First-principles data

SbNO [Cc] / r2SCAN / shortest distance from Sb to its first shell of neighbours 1.926 Å / longest distance from Sb to its first shell of neighbours 1.941 Å
SbTe5 [P2/m] / r2SCAN / shortest distance from Sb to its first shell of neighbours 3.096 Å / longest distance from Sb to its first shell of neighbours 3.131 Å
Co2SbAsS2 [P21] / HSE06 / shortest distance from Sb to its first shell of neighbours 2.434 Å / longest distance from Sb to its first shell of neighbours 2.470 Å